First-principles data

## KRb₂Ag₃O₆ (potassium rubidium silver oxide) (No. 10)
r²SCAN results
theoretical density: 5.183 g/cm^3
mean nearest-neighbour distance: 2.231 Å
unit cell dimension a: 4.803 Å
unit-cell parameter b: 5.972 Å
cell length c: 7.096 Å
cell angle beta (conventional cell): 97.70 degrees

## Mn-Fe-Al compound MnFeAl (No. 129)
r²SCAN results
net magnetic moment μ: 1.9 μ_B/atom

## copper zinc silicon sulfide (No. 31), Ni incorporated on the Zn sublattice (Ni_Zn), substitution level 1/4
PBEsol+DMFT results
largest long-lived d-shell local moment in the paramagnetic state: 0.868 μB
maximum short-time (τ = 0) d-shell moment: 1.028 μB

## Zr₂CoSi₂ (zirconium cobalt silicide) (No. 12), (010) facet, t_film = 7.7 Å
HSE12s results
electron work function: 4.2 eV